First-principles data

Q: What does BEEF-vdW give for a neutral Zr interstitial in Zr5Ge2Sb in Fmmm (32-atom cell, from the pure elements) (remark: doubtful: it includes the strain energy of another functional's geometry)?
A: The formation enthalpy is 4.44 eV.

Q: What does r²SCAN give for the Ga4AlP4Sb(010) surface in No. 8 (7.9-Å-thick slab)?
A: The ionization potential is 5.44 eV.

Q: What does PBEsol+DMFT give for a (0001) film of Ni2Sn3 (about 12 Å thick, with In for the outermost Sn)?
A: The largest lasting magnetic moment of any d shell in the paramagnetic regime is 0.039 μB, the max. d-shell μ_inst is 0.954 μB and the QP mass enhancement is 1.136.

Q: What does PBEsol+DMFT give for a Zn-on-Mn substitution in Mn2FeCo in No. 139 (on 1 of 16 sublattice sites)?
A: The largest lasting magnetic moment of any d shell in the paramagnetic regime is 1.297 μB and the max. d-shell μ_inst is 2.388 μB.